Computed values

Q: What does rev-vdW-DF2 give for solid Cd(C17H29)2 (C17H29 has SMILES CC(C)(C)c1cc(C(C)(C)C)[c-](C(C)(C)C)c1) (molecular crystal, space group P21/c, 2 formula units per primitive cell)?
A: The mean bond length ⟨d(Cd–C)⟩ is 2.224 Å, the closest intermolecular H···H contact is 2.17 Å, the intermolecular d_min(C···H) is 2.86 Å and the closest intermolecular C···C contact is 3.60 Å.